| crystal | case | theory | remark | energetically favored charge state with the Fermi level at the top of the valence band of amorphous InGaZn4O7 [e] | thermodynamically stable charge state for EF at the a-InGaZn4O7 CBM [e] |
|---|---|---|---|---|---|
| interstitial O near the interface of amorphous Al2O3 on amorphous InGaZn4O7 | 0.7 Å into the amorphous Al2O3 from interface 1, bonded to 1 Al + 3 Zn at charge +1, bonded to 1 Al + 1 Ga + 1 Zn at charge -2 | TASK | one site in one model; shallow levels aren't counted | -1 | -2 |